Simulation summary

Crystal; Symmetry; Case; Method; Local magnetic moment on the solute atom [μB]; Change in total magnetic moment due to the defect [μB]
bcc Fe; Im-3m, cubic; substitutional Rh; RPBE; 0.7; 0.5
Ni; Fm-3m; Mn on Ni's site next to a vacancy of Ni, in the lowest form on its migration path; DFT (PBEsol); 3.0; 2.1
fcc Au; -; vacancy-Re pair (Va(Au)–Re(Au)), in the lowest form on its migration path; DFT (PBEsol); 1.0; 1.5